{"formula": "Pt3Al", "sg": "Pm-3m", "case": "-0.8% biaxial strain in the (110) plane", "xc": "DFT-HSE06", "computed band gap [eV]": 0.00}
{"formula": "Al2Ga3N3As2", "sg": "C2", "case": "(001)-plane biaxial strain: -1.5%", "xc": "DFT-PBEsol", "average volume per atom [A^3/atom]": 14.4}
{"formula": "C5H8Cl8V2O5", "sg": "P21/c", "xc": "PET-OMat-S+D3(BJ) (machine-learned potential)", "bulk modulus B [GPa]": 9}
{"formula": "C8H2F4Se4", "sg": "C2/m", "case": "under 4.5 GPa", "xc": "HSEsol", "computed E_g (direct) [eV]": 2.131}